DFT (r2SCAN) gives an O atom (neighbours Ga at 1.82 Å (which has 3 O), Zn at 1.95 Å (4 O), In at 2.07 Å (4 O); 2.79 Å from the defect) at an O vacancy (charge +1; the missing O was bonded to 2 In and 1 Ga; nearest metals Ga at 1.7 Å, In at 2.3 Å, In at 2.3 Å, Ga at 3.3 Å and Zn at 3.3 Å) in amorphous InGaZnO4 of low density (4.75 g/cm³) (remark: a learned potential made the glass; this form is never the stable one in HSE06) a net s spin on the atom (in its PAW sphere) of 0.008 electrons and a net p spin on the atom (in its PAW sphere) of 0.039 electrons.